Calculated properties

When Cu2 Ni15 Sc2 (space group R-3m) is calculated with r2SCAN, the shear modulus μ is 80 GPa and the elastic modulus (E) is 209 GPa.
When ordered Ag2Te0.5Se2.5 (space group P-1) is calculated with r²SCAN+rVV10, the shear modulus μ is 7 GPa and the elastic modulus (E) is 21 GPa.
When Er1 In1 Te2 (space group R-3m) is calculated with r²SCAN+rVV10, the shear modulus μ is 23 GPa and the elastic modulus (E) is 56 GPa.
When B9 Rb4 S9 (space group P-1) is calculated with r2SCAN, the shear modulus μ is 7 GPa and the elastic modulus (E) is 17 GPa.
When Bi2 Se4 Sr1 (space group R-3m) is calculated with r²SCAN+rVV10, the shear modulus μ is 22 GPa and the elastic modulus (E) is 54 GPa.
When Ba3 Np2 O7 (space group I4/mmm) is calculated with r2SCAN, the shear modulus μ is 49 GPa and the elastic modulus (E) is 128 GPa.
When Cd16 Hg15 O16 Se16 W1 (space group P1) is calculated with r2SCAN, the shear modulus μ is 13 GPa and the elastic modulus (E) is 36 GPa.
When In1 Mg2 N4 Sb1 (space group Pc) is calculated with r²SCAN+rVV10, the shear modulus μ is 63 GPa and the elastic modulus (E) is 163 GPa.
We ran r²SCAN+U+rVV10 on Bi3 La1 Ni4 O12 (space group P1) and found that its shear modulus μ is 68 GPa and its elastic modulus (E) is 176 GPa.
When CaRh2Si (space group Pnma) is calculated with r2SCAN, the shear modulus μ is 45 GPa and the elastic modulus (E) is 120 GPa.
When Se1 Zr2 (space group P6_3/mmc) is calculated with r²SCAN+rVV10, the shear modulus μ is 58 GPa and the elastic modulus (E) is 150 GPa.
We ran r2SCAN on Hf1 Pd8 (space group I4/mmm) and found that its shear modulus μ is 60 GPa and its elastic modulus (E) is 162 GPa.
We ran r2SCAN on B4 Co2 V1 (space group Immm) and found that its shear modulus μ is 212 GPa and its elastic modulus (E) is 519 GPa.
When O4 W1 Zn2 (space group C2/c) is calculated with r²SCAN+U, the shear modulus μ is 45 GPa and the elastic modulus (E) is 117 GPa.
When Cs2 Pt1 Sb2 (space group Cmcm) is calculated with r²SCAN+rVV10, the shear modulus μ is 8 GPa and the elastic modulus (E) is 21 GPa.
We ran r2SCAN on α-Rh2O3 and found that its shear modulus μ is 112 GPa and its elastic modulus (E) is 293 GPa.